First-principles data

formula; symmetry; system; functional; remark; result
CoBC; P-6m2, #187; at 3 gigapascals; PBEsol; -; total magnetic moment per atom 0.53 μ_B/atom
HgCd3S2Se2; P3m1, #156; (0001) plane strained biaxially by +2%; HSE06@PBE; -; theoretical lowest direct bandgap 1.110 eV
Cu4Cl3Br; P3m1, #156; -; GFN1-xTB (tight binding); -; electron effective mass m* 0.39 m_e
Na2SiBrI5; I4mm; -; r²SCAN; -; V/N 40.7 Å^3/atom
EuNi2Ge2; I4/mmm, #139; uniaxial ε_[110] = -1.5%, ε⊥ = 0; PBE; -; "mean nearest-neighbour distance 2.530 Å; minimum distance from Eu to its nearest neighbors 3.173 Å; maximum first-shell Eu–neighbour separation r_max 3.245 Å"
MgCd2Te3; P3m1, #156; +2% (0001) biaxial strain, out-of-plane dimension fixed; PBE; -; theoretical energy gap 1.00 eV
CSi2N4; P21/m, #11; -1% uniaxial deformation along [010]; GFN1-xTB (tight binding); without LO-TO splitting; highest phonon wavenumber at q = 0 (without LO–TO splitting) 1101 1/cm
GaSc5N6; Amm2, #38; (001) plane strained biaxially by -1%; PET-OMAD-S (machine-learned potential); -; "E_strain 2.104 meV atom⁻¹; mean in-plane stress σ∥ (positive = tensile) -2.634 GPa"
Sr2ZrSnO6; I4/m; -; PBEsol; -; total energy with respect to the Amm2 structure -50.16 meV atom⁻¹
MoPt2-type VPt2; Immm, #71; -; PBE; -; "density of states within about 0.2 eV of the Fermi energy 0.720 states/eV per atom; average vF 4.451 10⁵ m/s"
KCdSb; P4/nmm, #129; -; PBEsol; -; wavenumber of the lowest-lying optical phonon at the Brillouin zone centre (negative if imaginary) 35.79 1/cm
Ga3AlN2As2; P3m1, #156; -; PBEsol; -; "mass per unit volume 5.256 g cm⁻³; mean nearest-neighbour distance 2.088 Å; lattice constant a 3.544 Å; length of lattice vector c 12.02 Å; mean As-site bond distance (CN = 4) 2.369 Å"
trigonal selenium; P3221, #154; -1.5% uniaxial deformation along [11-20]; LDA; doubtful: it relaxed to a cell whose proportions differ from the given one's by over 8%; "E_strain 0.653 meV atom⁻¹; uniaxial stress (tension positive) -0.598 GPa"
In2Al2SbPAs2; P1, #1; P1 atomic arrangement with 56% mixed pairs; HSE06@PBE; -; theoretical energy gap 1.11 eV
ZrSi3O8; Fmm2, #42; -3% uniaxial deformation along [001]; PET-MAD-S 1.6+D3(BJ) (machine-learned potential); -; V/N 20.1 Å^3/atom
CoNiAl2; Pmm2; +1% uniaxial strain along [001]; PET-MAD-S 1.6 (machine-learned potential); -; "E_strain 0.590 meV atom⁻¹; uniaxial stress (tension positive) 1.529 GPa"
CaYCr2O6; Pmn21, #31; -; PBE+U; -; "lattice constant a 7.597 Å; b-axis lattice constant 5.530 Å; length of lattice vector c 5.307 Å"
HfZrV2O8; C222, #21; -; PBEsol; -; maximum local spin moment 0.817 μB
PbSb2Te4; R-3m, #166; (0001) plane strained biaxially by +4.5%; rev-vdW-DF2; -; V/N 34.5 Å^3/atom
Sr2TiSnO6; Fm-3m, #225; -; PBEsol; doubtful: the result may have an error that comes from the set-up or the analysis; electron effective mass m* 2.93 m_e
HgZn4S5; R3m, #160; +0.5% uniaxial deformation along [1-100]; PBEsol; -; "length of lattice vector c 47.61 Å; mass per unit volume 5.064 g cm⁻³; mean nearest-neighbour distance 2.336 Å; minimum distance from Zn to its nearest neighbors 2.305 Å; maximum first-shell Zn–neighbour separation r_max 2.348 Å; mean strain normal to the load axis -0.155 %"
InAlNSb; P3m1; +4.5% shear strain between [11-20] and [1-100]; PBEsol+D3; doubtful; average vF 4.395 10⁵ m/s
tungsten diarsenide; I4/mmm, #139; -; r2SCAN+rVV10; doubtful: it relaxed to a cell whose proportions differ from the given one's by over 8%; theoretical energy gap 0.00 eV
Sm3Fe6Ga2; Im-3m, #229; -; PBE; -; formation energy -0.14 eV per atom